Calculated properties

Crystal & Case & Method & Shortest Lu bond length at the most stable site at the domain wall [Å] & net atomic charge of Lu from Bader analysis, most stable site at the DW [e] & Minimum Lu bond length in the lower-energy domain [Å] & q$_{Bader}$(Lu) in the preferred domain [e] \\
\hline
wurtzite GaN with Lu replacing Ga at the 180° domain wall on (10$\bar{1}$0) & zigzag-type IDB*, defect charge state 0, defect coverage of one per 99 Å² of wall & r2SCAN+rVV10 & 2.12 & 1.96 & 2.12 & 1.95 \\